First-principles data

Within DFT (PBEsol), Pb_Ga in GaSn2Sb in I-42d (1 in 8) is found to have a substitution energy of 0.69 eV. Within r2SCAN meta-GGA, Cd_Ag in Sr6AgCu in P-31c (1 in 4) is found to have a substitution energy of 0.17 eV. Within r2SCAN meta-GGA, Cd_Cu in copper(I) chromite (CuCrO2) in Cmcm (1 in 8) (remark: doubtful: it includes the strain energy of another functional's geometry) is found to have a substitution energy of 1.21 eV. Pd_Ir in Y3Ir2AgIn3 in P31m (1 in 6) was studied in rev-vdW-DF2 (remark: doubtful: it includes the strain energy of another functional's geometry), where its substitution energy equals -0.52 eV. Ge_Al in NiAs-type aluminum monophosphide (1 in 36) was studied in r2SCAN meta-GGA, where its substitution energy equals 1.61 eV. Al substituting for Si in LaCu2GeSi in I4mm (1 in 5) was studied in DFT (PBEsol), where its substitution energy equals 0.63 eV. Within r2SCAN meta-GGA, Sb_Se (site 1 of 2) in a sheet of ReSeTe (1 in 12) is found to have a substitution energy of 1.54 eV. Pb_In in InGa2AlP4 in P3m1 (1 in 4) was studied in rVV10 (remark: doubtful: it includes the strain energy of another functional's geometry), where its substitution energy equals 1.63 eV. Zn_Au in Y6AuAg5 in P2/m (1 in 4) was studied in SevenNet-0 (machine-learned potential), where its substitution energy equals 1.03 eV. Ge substituting for Si in CaNi3Si2 in P6/mmm (1 in 12) was studied in DFT-LDA (remark: doubtful: it includes the strain energy of another functional's geometry), where its substitution energy equals 0.56 eV. Within PET-MAD-S 1.6 (machine-learned potential), Al_Ge in Mg2Cu3Ge in R-3m (1 in 4) is found to have a substitution energy of -0.40 eV. Within GAM, Ti substituting for Hf in YHfIr2 in P4/mmm (1 in 8) is found to have a substitution energy of 0.49 eV. Se substituting for S in Pd3AgS4 in P42/m (1 in 16) was studied in DFT-LDA (remark: doubtful: it includes the strain energy of another functional's geometry), where its substitution energy equals 0.39 eV. Au substituting for Ga in rock-salt GaTe in Fm-3m (1 in 16) was studied in r2SCAN meta-GGA (remark: doubtful), where its substitution energy equals 0.23 eV. Ru_Sn in stannic sulfide (SnS2) in I4_1/amd (1 in 8) was studied in r2SCAN meta-GGA, where its substitution energy equals 0.72 eV. Si_Al (site 1 of 2) in IrAl3 in Pnma (1 in 24) was studied in MACE-MPA-0 (machine-learned potential), where its substitution energy equals 0.60 eV. Within r2SCAN meta-GGA, Bi substituting for S (next to 2 Co, 1 Cr and 1 Mg) in MgCoCrS4 in Imma (1 in 16) is found to have a substitution energy of 2.90 eV. Within DFT-LDA, In_Ge in magnesium orthogermanate (Mg2GeO4) in Fd-3m (1 in 8) (remark: doubtful: it includes the strain energy of another functional's geometry) is found to have a substitution energy of 3.39 eV. Zn_Cd (next to 4 Se) in Cd4HgS3Se2 in Cm (1 in 12) was studied in LAK (remark: doubtful: it includes the strain energy of another functional's geometry), where its substitution energy equals -0.18 eV. Within PET-OMAD-S (machine-learned potential), Zn substituting for Cu in CuHf2Bi3 in P-4m2 (1 in 4) is found to have a substitution energy of -0.39 eV. Pb_Ag (next to 8 Ag and 4 Ga) in Ag6GaSn in P4/mmm (1 in 24) was studied in MACE-MPA-0 (machine-learned potential), where its substitution energy equals 0.51 eV. Within HSE06 hybrid DFT, In_Si in Zr6FeSi2 in P31m (1 in 6) (remark: doubtful: the cells may differ in a second way, such as a distortion that only some of them made, so their differences needn't come from the stated change) is found to have a substitution energy of 0.99 eV. Within DFT-LDA, Sn_Al (site 2 of 2) in ScAl2B3N6 in Cm (1 in 6) (remark: doubtful: it includes the strain energy of another functional's geometry) is found to have a substitution energy of 6.19 eV. Within PET-OMat-S+D3(BJ) (machine-learned potential), Pb substituting for In in Cu2InAlS2Se2 in P1 (1 in 4) is found to have a substitution energy of 1.00 eV.